* wurtzite gallium(III) nitride (P6₃mc), cadmium on the gallium site paired with indium on the gallium site, charge 0, spin 1/2, about Cs symmetry, nucleus: Ga with 4 N at 1.93 to 1.95 Å, 1.94 Å from the atom with the most spin: r2SCAN on HSE06 geometries nuclear quadrupole coupling constant (NQCC) of gallium-69 10.2 MHz, net spin within the atom's Voronoi cell -0.006 electrons